First-principles data

[AM05] Ni3Cu3Sn2 [R-3m], at 4 GPa: density of electronic states g(E) within roughly 0.2 eV on either side of the Fermi level = 0.416 states/eV per atom
[DFT (PBE)] cubic TiPtZn₂ [Fm3̄m, cubic] (remark: doubtful): density of electronic states g(E) within roughly 0.2 eV on either side of the Fermi level = 0.653 states/eV per atom
[MS2] rhombohedral Ge₂InGaTe₅ [R3m, rhombohedral]: density of electronic states g(E) within roughly 0.2 eV on either side of the Fermi level = 0.277 states/eV per atom
[DFT (PBEsol)] orthorhombic TiTaAl₄ [Amm2, orthorhombic], -3% uniaxial strain parallel to [010]: density of electronic states g(E) within roughly 0.2 eV on either side of the Fermi level = 0.430 states/eV per atom, ΔE vs. the undeformed cell = 7.927 meV atom⁻¹, uniaxial stress σ (positive in tension) = -5.291 GPa
[DFT (PBE)] orthorhombic IrCo₅ [Amm2, orthorhombic], (100) biaxial strain, ε = -1%: density of electronic states g(E) within roughly 0.2 eV on either side of the Fermi level = 1.093 states/eV per atom, spin polarization near the Fermi level = -28.96 %, largest atomic spin magnetic moment = 1.762 μB, ΔE vs. the undeformed cell = 3.718 meV atom⁻¹, average in-plane normal stress (+ tensile, − compressive) = -5.055 GPa
[r2SCAN+rVV10] tetragonal Ti₃Zn₅ [P4/mmm, tetragonal]: density of electronic states g(E) within roughly 0.2 eV on either side of the Fermi level = 0.379 states/eV per atom, spin polarization near the Fermi level = 7.93 %
[WC] TaNb4N5 [Amm2]: density of electronic states g(E) within roughly 0.2 eV on either side of the Fermi level = 0.103 states/eV per atom
[DFT (PBE)] Mn6SnGe [P4/mmm], +1.5% uniaxial strain along [100], other dimensions held (remark: not the ground state): density of electronic states g(E) within roughly 0.2 eV on either side of the Fermi level = 1.044 states/eV per atom, spin polarization near the Fermi level = -9.23 %, largest atomic spin magnetic moment = 2.260 μB, ΔE vs. the undeformed cell = 1.763 meV atom⁻¹, uniaxial stress σ (positive in tension) = 3.282 GPa
[DFT (PBE)] tetragonal Pb₂TiVO₆ [P4/mmm, tetragonal]: density of electronic states g(E) within roughly 0.2 eV on either side of the Fermi level = 0.287 states/eV per atom
[DFT (PBE)] cubic Co₃Fe [Pm3̄m, cubic]: density of electronic states g(E) within roughly 0.2 eV on either side of the Fermi level = 1.054 states/eV per atom, average v_F = 3.021 10⁵ m/s, spin polarization near the Fermi level = -54.44 %, largest atomic spin magnetic moment = 2.542 μB
[DFT (PBEsol)] tetragonal Ag₂FeGeTe₄ [I4̄2m, tetragonal] (remark: not the ground state): density of electronic states g(E) within roughly 0.2 eV on either side of the Fermi level = 0.794 states/eV per atom, spin polarization near the Fermi level = -32.61 %, largest atomic spin magnetic moment = 2.737 μB
[rev-vdW-DF2] tetragonal Cu₃Ag₃Sn₂ [P4mm, tetragonal], pressure: 10 GPa: density of electronic states g(E) within roughly 0.2 eV on either side of the Fermi level = 0.287 states/eV per atom
[DFT (PBE)] cubic AlW₃ [Fm3̄m, cubic]: density of electronic states g(E) within roughly 0.2 eV on either side of the Fermi level = 0.800 states/eV per atom, average v_F = 4.867 10⁵ m/s
[revPBE] RhCo4Ag [P-6], +4.5% biaxial strain in the (10-10) plane: density of electronic states g(E) within roughly 0.2 eV on either side of the Fermi level = 0.978 states/eV per atom, spin polarization near the Fermi level = -68.89 %, largest atomic spin magnetic moment = 1.945 μB
[DFT (PBE)] tetragonal CoAgAl₂ [P4/mmm, tetragonal]: density of electronic states g(E) within roughly 0.2 eV on either side of the Fermi level = 0.341 states/eV per atom, spin polarization near the Fermi level = 7.92 %, largest atomic spin magnetic moment = 0.530 μB
[LAK] CuO [Cmce], +2.4% biaxial strain in the (001) plane: density of electronic states g(E) within roughly 0.2 eV on either side of the Fermi level = 0.575 states/eV per atom